Simulation summary

Compound & Space group & Method & Remark & Result \\
\hline
Cu$_2$Al$_2$Se$_3$S & C2 & r²SCAN & the crystal is unstable & ΔE for loss of solid elemental Se 0.95 eV per Se atom \\
Cu$_2$CdSnSe$_3$S & Cm & r²SCAN & the crystal is unstable & ΔE for loss of solid elemental Se 0.53 eV per Se atom \\
Cu$_3$VSe$_2$S$_2$ & Cmm2 & r²SCAN & - & ΔE for loss of solid elemental Se 0.74 eV per Se atom; first-step mass loss due to Se release 27.3 % \\
Ga$_4$TeSe$_3$ & P6$_3$mc & r2SCAN+rVV10 & the crystal is unstable & ΔE for loss of solid elemental Se 1.28 eV per Se atom \\
Cu$_2$ZnSnTeSe$_3$ & Cm & HSEsol & the crystal is unstable & ΔE for loss of solid elemental Se 0.316 eV per Se atom \\